Calculated properties

We ran DFT (r2SCAN) on Ti2TaSn [Cmcm] and found that its intensity reflection coefficient at 450 nm is 46 %, its intensity reflection coefficient at 550 nm is 50 %, its intensity reflection coefficient at 633 nm is 52 % and its intensity reflection coefficient at 650 nm is 52 %. When GaPtCe [#62] is calculated with DFT (r2SCAN), the elastic constant C44 is 44.6 GPa, the elastic constant C55 is 16.5 GPa and the elastic constant C66 is 25.6 GPa. We ran r2SCAN+rVV10 on SnLa₆As₂Se₃ [#12] and found that its occupied Se 4p band center relative to the Fermi level is -4.12 eV. We ran r2SCAN+U on Pu₂NaF₆ [#139] and found that its modulus of the Pu atomic spin moment with SO coupling is 4.65 μB.